DFT results

DFT-r2SCAN gives Zn interstitial at the 30° Shockley partial dislocation in silicon (space group Fd-3m, cubic) (Burgers vector 1/6⟨112⟩, line along ⟨110⟩, glide plane (111), core structure: glide set, with its core atoms paired along the line, one defect per 15.4 Å of line) (remark: this method missed its lab check) a binding energy to the dislocation (positive if they attract, Fermi level 0.14 eV above the valence band) of 1.04 eV and a binding energy to the dislocation (positive if they attract, Fermi level 0.73 eV above the valence band) of 1.30 eV. HSE06 (relaxed in HSE06) gives interstitial hydrogen in amorphous InGaZnO4 (168-atom model no. 5, E_F = E_CBM, chemical potential from ½H2) (remark: a learned potential made the glass; the activation energy is too high, to judge by measurements) a lowest formation energy plus long-range migration barrier (charge +1) of 0.38 eV.